First-principles data

## perovskite BaZrO3:La,Li (1 La_Ba + 1 Li_Ba per 8 f.u.), minimum-energy configuration among those sampled, fully optimized, Pm symmetry, a ≤ b ≤ c in pseudocubic notation, monodomain, clamped-cell response at 0 K
DFT (LDA) results
remark: the same calculation in r2SCAN+rVV10 missed its lab check; the cell is polar, so this may be a frozen ferroelectric's response
mean static permittivity: 49.5
static permittivity along a: 47.8
static permittivity along b: 43.6
static permittivity along c: 57.0